Calculated properties

r2SCAN with HSE06 band edges gives ZnGa₂O₄ (Imma) a p type limit above valence band of 2.00 eV and a n type limit below conduction band of -0.02 eV. r2SCAN with HSE06 band edges gives Li2ZnSnSe4 (Pc) a p type limit above valence band of 0.57 eV and a n type limit below conduction band of 0.72 eV. r2SCAN with HSE06 band edges gives CuAlTeS (Cc) a p type limit above valence band of -0.05 eV and a n type limit below conduction band of 1.37 eV. r2SCAN with HSE06 band edges predicts that Rb2Pt(CN)4 (Imma) has a p type limit above valence band of 3.12 eV and a n type limit below conduction band of -0.80 eV.